crystal & symmetry & system & functional & remark & result \\
\hline
CrTe & - & (10-10)-oriented slab, approximately 10 Å thick, with Se on the outermost Te sites & PBE & - & density of states within about 0.2 eV of the Fermi level 0.595 states/eV per atom; spin polarisation near the Fermi level 31.04 %; largest spin moment on one atom 3.381 μB \\
monoclinic Ge2SSe3 & C2 & Br_Se (site 1 of 2), in-plane biaxial strain of +2%, (100)-oriented ({001} in the tetragonal setting), 1 of 18 sites doped & PBE & - & net spin moment of the cell 1 μB; largest spin moment on one atom 0.075 μB \\
monoclinic In4Ga3AlN8 & Cm & neutral V_N (site 2 of 8), 32-atom host supercell & r²SCAN & doubtful: the moment doesn't fit the electron count, so bands are partly filled on this k-mesh & net spin moment of the cell 0.834 μB; largest spin moment on one atom 0.080 μB \\
trigonal In2AlP3 & P3m1 & - & PBE & - & lattice constant a 4.101 Å; lattice constant c 10.06 Å \\